At the DFT-PBEsol level, monoclinic Al3PAsSb [Cm, no. 8] (remark: doubtful) shows an average ε_∞ of 10.19, a directionally averaged lattice thermal conductivity κ_L at 300 K of 28.37 W/(m K), a Tr(κ_L)/3 at 300 K with zero isotopic mass variance of 28.77 W/(m K) and a directionally averaged long-wavelength refractive index of 3.192.